Computed values

formula, symmetry, system, theory, total energy per atom referenced to zero strain [meV/atom], mean in-plane stress σ∥ (positive = tensile) [GPa]
ordered In0.5Ga0.5As0.75P0.25, "P3m1, #156", "+3% biaxial strain in the (10-10) plane, other dimensions held", GFN1-xTB (tight binding), 18.66, 3.774
Li8O6W, "R-3, #148", -3% biaxial strain in the (0001) plane, MACE-MPA-0 (machine-learned potential), 11.17, -6.794